Calculated properties

Compound & Space group & Functional & Atomic volume [A^3/atom] \\
\hline
Al3 Cu2 Rh1 & #123 & DFT (PBEsol) & 13 \\
Ga4 In1 P5 & #160 & DFT (PBEsol) & 21 \\
Co6 Fe1 Mn5 & #65 & r2SCAN meta-GGA & 11 \\
PbFCl-type terbium oxychloride & - & r2SCAN meta-GGA & 17 \\
Mo1 Ti3 Zn2 & #65 & DFT (PBEsol) & 15 \\
Pt1 Si2 Y3 Zn3 & #189 & PET-OMAD-S (machine-learned potential) & 19 \\
NbW2S3Te3 & Cm & r2SCAN+rVV10 & 23 \\
Y$_2$Se$_3$ (yttrium(III) selenide) & #70 & DFT (PBEsol) & 28 \\